First-principles data

- rhombohedral Ru4GeSi3 [R3], under biaxial strain of +4.5% in the (11-20) plane, other dimensions fixed: HSEsol (remark: doubtful: the step to a band edge, which was taken from another method's bands, may not hold here) calculated smallest direct gap 0.549 eV